DFT results

Formula, Space group, System, Functional, Result
cubic Laves phase Cr2Ta, -, "Ag_Ta, 1/8 substitution", GAM, substitution energy 2.89 eV
Rh4Fe16Mo3Cr, "P-43m, no. 215", -, PBEsol+DMFT, largest lasting moment of a d shell in the paramagnet 2.976 μB; largest instantaneous moment of a d shell 3.461 μB